At the LDA level, a Bi-on-Se substitution (Bi(Se)) (site 6 of 6) in InSe3 (space group P1, No. 1) (Bi doping level: 2.78%) shows a total magnetization of the cell of 1 Bohr magnetons and a highest spin moment of any atom of 0.292 Bohr magnetons.
At the HISS level, the (110) surface plane of AlNiRh2 (space group Fm-3m, No. 225) (thickness t = 4.2 Å) (remark: doubtful: it includes the strain energy of another functional's geometry) shows a surface energy per unit area of 1.99 J/m².
At the r2SCAN level, neutral interstitial Sb (Sb(i)) in Ni3La2MgSb4 (space group P-4m2, No. 115) (cell size N_atoms = 30) shows a largest displacement of a host atom of 1.982 angstrom.
According to TPSS, Hf2Ti2P5 (space group C2/m) has an optical reflectance for 589 nm light of 47.35 %, a 589 nm refractive index of 3.272, an extinction coefficient κ (λ = 589 nm) of 2.571, a 193 nm refractive index of 1.587 and an extinction coefficient κ (λ = 193 nm) of 2.181.
According to PET-OMAD-S (machine-learned potential), an Al-on-Mg substitution (Al(Mg)) (13-fold site) in CuPd2Mg5 (space group Pbam, No. 55) (1/20 substitution) has a substitutional energy of -0.45 eV.
At the PBEsol+DMFT level, the (100) surface plane of Ga2TiHf2 (space group P4/mbm, No. 127) (thickness t = 3.5 Å) shows a largest paramagnetic-state d-shell local moment at long times of 1.299 Bohr magnetons and a maximum instantaneous local moment of a d shell of 1.972 Bohr magnetons.
At the r2SCAN level, a Sc-on-Mg substitution (Sc(Mg)) (12-fold site) in MgB7 (space group Imma, No. 74) (1/4 substitution) shows a lattice parameter a of 5.974 angstrom, a b lattice parameter of 10.59 angstrom, a c-axis lattice parameter of 8.087 angstrom, an average distance from the dopant site to its 12 nearest neighbors of 2.378 angstrom and a ΔV_atom/V_atom of 1.631 %.
According to LDA, a neutral O vacancy (V(O)) (site 1 of 2) in Bi2CaO6 (space group P42/mnm, No. 136) (vs. pure elements, 36 atoms/cell) (remark: doubtful: it includes the strain energy of another functional's geometry) has an energy of formation of 1.29 eV.
At the r2SCAN level, a Zr-on-Y substitution (Zr(Y)) in Rh4YCaGe4 (space group P4/mmm, No. 123) (1/4 substitution) shows a lattice parameter a of 4.109 angstrom, a c-axis lattice parameter of 10.34 angstrom, an average distance from the dopant site to its 16 nearest neighbors of 3.202 angstrom and a ΔV_atom/V_atom of -0.936 %.
At the LDA level, Rb2TeCl4I2 (space group I4/m, No. 87) shows an elastic stiffness constant C44 of 10.15 GPa, a ν_VRH of 0.345, a longitudinal wave velocity of the polycrystalline aggregate of 2.916 km s⁻¹, a polycrystalline transverse sound velocity of 1.419 km s⁻¹ and a Debye temperature derived from elastic moduli of 151.9 K.
At the HSE06 level, the (100) surface plane of SnAuPd4 (space group C2/m, No. 12) (thickness t = 12.5 Å) (remark: doubtful: it includes the strain energy of another functional's geometry) shows a surface energy per unit area of 1.30 J/m².
According to LDA, the (100) surface plane of PtRh2 (space group I4/mmm, No. 139) (thickness t = 8.1 Å) has an E_vac − E_F of 5.26 eV.